monoclinic ZrO2 (P21/c), Al on Zr's site next to Cl on O's site, charge +1, spin 1/2, on the O site with 3 Zr at a mean 2.09 Å, about C1 symmetry, nucleus: Zr with 7 O at 2.01 to 2.41 Å, 2.17 Å from the atom with the most spin by DD-PBE0 on HSE06 geometries (remark: this charge is never the stable one; the isotropic part is numerically unsure by about 3 MHz; the isotropic part lacks core polarization) => isotropic ⁹¹Zr HFCC 11.0 MHz
Cs adatom on free-standing 1H-phase MoS$_2$ monolayer with three missing S columns about a single ring, at the energy maximum along the penetration reaction coordinate by r2SCAN+rVV10 => sheet distortion energy (E$_{dist}$) 2.91 eV
otherwise unpassivated InN(10$\bar{1}$0) surface, reaction NH2* → NH* + H* (decomposition of an adsorbed fragment; the group's H moves to a surface N atom that is three or more bonds from its site, and its N atom bonds to a surface In atom that is two bonds from its site) at two bonded surface atoms (In-NH2 and N-H), periodic surface cell, 1.61 nm² by r2SCAN+rVV10 (remark: the surface rearranged as it relaxed) => interatomic distance of the newly created H-N bond in the reaction product 1.02 Å, interatomic distance of the newly created N-In bond in the reaction product 2.14 Å
sinoite (Si$_2$N$_2$O), P-C pair (PSi–CN), charge -1, spin 1/2, about C1 symmetry, nucleus: O with 1 Si at 1.63 Å and 1 P at 1.74 Å, 1.74 Å from the atom with the most spin by HSE06 hybrid DFT (remark: this charge is never the stable one) => a$_{iso}$(¹⁷O) -121 MHz, uniaxial hyperfine constant b of the oxygen-17 nucleus (A∥ = a + 2b) -25.4 MHz, ¹⁷O quadrupole coupling constant -5.31 MHz, asymmetry parameter of the electric-field-gradient (EFG) tensor 0.79, integrated spin magnetization in the atom's Voronoi volume 0.166 electrons, s-orbital spin population in the atom's PAW sphere 0.013 electrons
hydroxylated monoclinic HfO$_2$($\bar{1}$11) with 2.3 terminal and 2.3 bridging OH per nm², ordered monolayer of the silanetriol C4H12O3Si (O-H* + R-Si(OH)3 → O-Si(OH)2R* + H2O, R = butyl), 4.58 molecules per square nanometre, with 2 in the computational cell by rev-vdW-DF2 (remark: not checked against measurements; the silanes aren't cross-linked) => SAM formation energy per molecule vs the unfunctionalized surface and gas-phase precursor (negative if exothermic) -1.37 eV, areal reaction energy ΔE/A (uncoated surface and gas as reference, ΔE < 0 favorable) -6.3 eV/nm²
shorted capacitor of polar (Pca21) Hf0.5Zr0.5O2 (001) on Ti-ended TiN(111) and under Au(111), 8 cation planes thick, ordered alloy, rock-salt TiN and fcc Au strained to fit the film, abrupt single-domain model, polarization counted from cubic fluorite, polarized toward the top interface by PBEsol with a finer k-mesh on r2SCAN+rVV10 geometries (remark: the same calculation in HSE06 missed its lab check; an electrode reconstructed) => electron SBH at the interface on the tail side of the polarization vector 1.06 eV, electron barrier height for polarization directed toward the interface 3.14 eV, hole Schottky barrier height with polarization pointing away from the interface 3.07 eV, p-type Schottky barrier with polarisation pointing towards the interface 0.99 eV
the reaction SiH3Cl* → SiH2Cl* + H* on Ni/Si-terminated NiSi(111) precovered with 1.9 acac per nm², 1.54 nm² cell, acac: acetylacetonate by harmonic transition-state theory on r2SCAN+rVV10//rev-vdW-DF2 (remark: the same calculation in rev-vdW-DF2 missed its lab check on clean surfaces' barriers; getting through the layer probably has a higher barrier) => log10 k$_{fwd}$ (s⁻¹) at 200 °C 13.0, log10 k$_{fwd}$ (s⁻¹) at 300 °C 12.9, log10 k$_{fwd}$ (s⁻¹) at 400 °C 12.8, log10 of the reverse rate coefficient in s⁻¹ per surface site at 300 °C, for unit coverages of the reacting species 3.4, common logarithm of the reaction probability per surface collision from the gas phase at 300 °C, layer blocking not included 0.0
aqueous conversion of [La(C4H3O6)(H2O)6] (tricapped trigonal prismatic, singlet, ligand bound by 1 alcohol O, 1 alcohol OH and 1 carboxyl O, protonated at coordinated alcohol O) to [La(C4H3O6)(H2O)5] (square antiprismatic, singlet, ligand bound by 1 alcohol O, 1 alcohol OH and 1 carboxyl O, protonated at coordinated alcohol O), balanced by liquid water; ligand, in any protonation state: L-tartrate by ωB97M-V/SMD//B3LYP-D4 with 12 explicit outer waters and a learned potential's vibrations (remark: not checked against measurements; unsure by about 10 kJ/mol) => standard free energy change ΔG° at 25 °C 11.0 kJ mol⁻¹
Ge-substituted InN (P63mc, In-site dopant fraction 6.25%, dopant concentration 2.0×10²¹ cm⁻³), neutral dopants in a periodic supercell, undoped r2SCAN lattice parameters, without SOC by TASK on r2SCAN geometries (remark: not checked against measurements) => scattering potential of the dopant for conduction electrons (product of cell volume and r.m.s. matrix element, wave vector change 0.55 Å⁻¹, 1.44 eV from the band edge) 63 eV Å³
TaSi$_2$ (tantalum silicide) (P6$_2$22), Bi diffusion via vacancies, substituting for Si, as a complex with a vacant Si site by RPBE on r2SCAN geometries (remark: not checked against measurements; activation energies built on it missed their lab check) => energy barrier for migration parallel to [001] 1.41 eV, upper bound on the 3D migration barrier 1.47 eV, highest saddle-point energy for solute jumps, relative to the most stable solute–vacancy pair 0.49 eV
interstitial C at the coincidence heterointerface joining Al-terminated θ-phase CuAl$_2$(001) to N-terminated WC-structured TaN(0001), 1 solute per 1.08 nm², 3:15 surface unit cell match, twist angle 15°, TaN strain 0.1% and -3.7% by RPBE (remark: the same calculation in r2SCAN missed its lab check; an idealized interface, with no sites tried inside the TaN; the fracture surfaces are metastable; the conductor would break within itself first) => Rice-Wang strengthening energy per solute atom (positive = strengthening, negative = embrittling), solute remaining on the CuAl$_2$ surface -0.44 eV
surface reaction Si$_2$H$_6$(ads) → 2 SiH$_3$(ads) on the Si-terminated (210) face of HfSi (lattice parameters b < c < a) by optB88-vdW//rev-vdW-DF2 (remark: the same calculation in rev-vdW-DF2 missed its lab check) => E$_a$,app (from the gas-phase reactant) -1.34 eV
anatase TiO2 with 4 Zn for Ti and 8 Ta for Ti in 12 formula units, lowest arrangement found, stress-free, space group P-1, the ideal anatase cell's axes a ≤ b by DFT (PBEsol) (remark: the same calculation in PBEsol on the r2SCAN+rVV10 structure missed its lab check) => electronic dielectric constant along a 4.86, ε$_∞$ along b 4.98, ε$_∞$ along c 4.59
amorphous indium gallium oxide with an atomic In:Ga ratio of 1:2, O atom (bonded to 3 Ga at 1.81 to 1.97 Å) (the lower in coupling of 2 such), undefected host, quenched structure no. 4 by r2SCAN meta-GGA (remark: such values missed their lab check; a learned potential made the glass) => C_Q(¹⁷O) 5.31 MHz, EFG tensor asymmetry 0.85
the aqueous cleavage of the Si-N bond of Si(OH)3-NHSi(NH2)3 (a cluster model of silicon nitride) by acid hydrolysis with H3O⁺, 3 further explicit waters, etchant at 1 mol/L, associative path by PBE0-D3(BJ)/SMD//B3LYP-D4 (remark: this method missed its lab check; ωB97M-V's Si-N barriers are far below those from measured etch rates) => Gibbs energy of activation at 25 °C taken as the largest increase from the reactants or any preceding minimum 57.9 kJ mol⁻¹, log10 of the Eyring rate constant per bond (s⁻¹) at 25 °C and 1 M etchant 2.6
In solute at a Σ27 [1$\bar{1}$0](115) symmetric tilt GB in FCC Cu, most favorable segregation site, 1 solute per 1.00 nm² by r2SCAN meta-GGA => r$_{min}$(In–Cu) measured from the solute 2.59 Å, Bader charge of the In solute 0.43 e, atomic volume of the In solute (Voronoi) 13.9 Å³
thermal ALD of tungsten films on W(110) from WOCl$_4$, with NH$_3$ as the second reactant, doses: 10 Pa for 2 s then 100 Pa for 10 s, with 5 s purges by a mean-field microkinetic model on r2SCAN+rVV10//rev-vdW-DF2 (worse than guessing on published processes) (remark: this model missed its lab check; saturation is unsure, as dense layers rebuild the surface; no growth of W, with solid W17O47 favoured; that may be false, as this functional puts deposition too far uphill) => net W loading per cycle at T = 400 °C 0.00 atoms/nm²
a-Si$_3$N$_4$ with 4.3 NH$_2$/nm² and 4.3 NH/nm², etch step (*N)3SiF + HF(g) → (*N)2SiF2 + *NH (HF breaking the Si-N back bond, with a neighbouring group of the surface as the proton's relay), fourfold-coordinated Si, initially 1.60 Å from F and 1.73/1.76/1.78 Å from its N neighbors, 1.78 Å bond dissociates, 1.16 nm² simulation cell by rev-vdW-DF2//r2SCAN+rVV10 (remark: r2SCAN+rVV10 missed its lab check on barriers; a higher saddle may lie on the way; its edge-sharing tetrahedra may be unusually reactive; one patch of a glass that a learned potential made; one site of one small amorphous model; the surface is metastable, as it has a lower form) => E$_{act}$ (adsorbed reactants → TS) 1.44 eV, TS energy relative to isolated reactants 0.63 eV, E$_a$,rev 2.46 eV
MgO (Fm-3m), interstitial Zn, neutral, 1e20 defects/cm³ by r2SCAN + T-matrix and Boltzmann transport (remark: this method missed its lab check) => average inverse relaxation time for phonon-defect scattering at 2 THz (force-constant change ΔK only) 5.0 ns⁻¹, average inverse relaxation time for phonon-defect scattering at 3 THz (force-constant change ΔK only) 31 ns⁻¹, average inverse relaxation time for phonon-defect scattering at 4 THz (force-constant change ΔK only) 300 ns⁻¹, average inverse relaxation time for phonon-defect scattering at 6 THz (force-constant change ΔK only) 270 ns⁻¹, average inverse relaxation time for phonon-defect scattering at 8 THz (force-constant change ΔK only) 290 ns⁻¹, average inverse relaxation time for phonon-defect scattering at 12 THz (force-constant change ΔK only) 310 ns⁻¹
second transition state in the aqueous oxidation of the Si-H bond of Si(OSiH3)(SiH3)2-H (a cluster model of silicon's native oxide) by H2O2 with HF, 3 further explicit waters, etchant at 1 mol/L, its parts already together, multistep oxidation; at this point: H-O forms, Si-H breaks, O-O breaks and H transfer by B3LYP-D4/C-PCM => length of the Si–H bond to the leaving group 1.611 Å, magnitude of the unstable-mode frequency 693 cm^-1
Sn(NMe2)4 adsorbed on bare Cu2O(111), molecularly adsorbed at 0.81 per nm² by ωB97M-V//r2SCAN+rVV10 (remark: not checked against measurements) => adsorption energy E$_{ads}$ (negative = exothermic) -3.86 eV
gaseous WF6(thf), name: hexafluoro(tetrahydrofuran)tungsten by PBE0-D3(BJ)//ωB97X-D3(BJ) (remark: not checked against measurements) => vertical ionization energy 10.80 eV, adiabatic ionization energy (cation is a weakly bound complex of fragments) 8.99 eV, VEA 1.52 eV, AEA (anion consists of loosely bound fragments) 3.08 eV, VDE of the anion (dissociated into weakly bound fragments) 3.80 eV
reaction Ir(EtCp)(cod)* → Ir(cod)* + (EtCp)* on Ir(211), cod: 1,5-cyclooctadiene by harmonic transition-state theory on optB88-vdW//rev-vdW-DF2 (remark: the same calculation in rev-vdW-DF2 missed its lab check on barriers; an adsorbate's ring lies on the surface, and has nearly left its metal) => log10 k$_{fwd}$ (s⁻¹) at 200 °C 8.2, log10 k$_{fwd}$ (s⁻¹) at 300 °C 9.2, log10 k$_{fwd}$ (s⁻¹) at 400 °C 9.9
H-doped Σ9 (114)[1$\bar{1}$0] symmetric tilt grain boundary in fcc Rh, interstitial impurity, 0.82 impurity atoms per nm² by LAK + Landauer transport (remark: the same calculation in r2SCAN missed its lab check on pure metals' clean boundaries; may not be converged) => Δγ$_{GB}$ (specific resistance change from the clean GB) 0.006 fΩ m², ASR (area-specific resistance) 0.405 fΩ m², average probability of electron reflection 49.2 %, conductance per area from the Landauer formula 1.215 ×10¹⁵ S/m²